compound; symmetry; system; method; electron affinity (EA) [eV]
LaTiSbO6; P312; (2-1-12) surface, ending in O over 2 O, from the bulk band edges; HSE06; 3.66
orthoferrite YFeO3; -; (001)-oriented surface, top layer 2 O, then O, from the bulk band edges; r2SCAN+U; 3.21
monoclinic Y2Ti2O7; No. 12; (110)-oriented surface, top layer O, then O and Y, from the bulk band edges; HSE06; 2.24
rhombohedral KAsF6; No. 148; (11-20)-oriented surface, top layer F, then F and F, from the bulk band edges; HSE06; 3.27
triclinic Rb2Li2GeO4; No. 2; (010)-oriented surface, top layer O, then Rb, from the bulk band edges; HSE06; -0.56
VWO4; I41md; (100) surface, ending in O over VWO2, from the bulk band edges; r2SCAN+U; 4.69
monoclinic K(H2SO4)(HSO4); No. 14; (011)-oriented surface, top layer 2 O, then H, from the bulk band edges; r2SCAN; 1.40
orthorhombic MgZnS2; No. 33; (100)-oriented surface, top layer MgZnS2, then MgZnS2, from the bulk band edges; HSE06; 2.96